First-principles data

Within r2SCAN+rVV10, the reaction Mg(N2H4)* + 2 F* → Mg vacancy + MgF2(N2H4)(g) at a top Mg atom (originally bonded to 5 F) on (110) MgF2 (1.58 nm² supercell) (remark: not checked against measurements) is found to have a desorption energy (E_des) of the etch product of 6.95 eV.
Within rev-vdW-DF2//r2SCAN+rVV10, the reaction Zr(OiPr)4* → Zr vacancy + Zr(OiPr)4(g) at a top Zr atom (originally bonded to 6 F) on β-ZrF4(100) (1.54 nm² cell) (remark: not checked against measurements; a state may be metastable) is found to have a desorption energy (E_des) of the etch product of 3.49 eV.
The reaction In(tfac)2* + F* → In vacancy + InF(tfac)2(g) (tfac = trifluoroacetylacetonate) at a top In atom (originally bonded to 3 O and 3 F) on fluorinated bixbyite In2O3(111), F areal density 3.4 × 10¹⁴ cm⁻² (1.78 nm² supercell) was studied in ωB97M-V//r2SCAN+rVV10 (remark: not checked against measurements; a state may be metastable), where its desorption energy (E_des) of the etch product equals 5.39 eV.
The reaction Sn(acnac)2* + 2 F* → Sn vacancy + SnF2(acnac)2(g) (acnac = 4-iminopent-2-en-2-olate) at a top Sn atom (originally bonded to 6 F) on (001) SnF4 (1.65 nm² supercell) was studied in r2SCAN+rVV10 (remark: not checked against measurements), where its desorption energy (E_des) of the etch product equals 4.43 eV.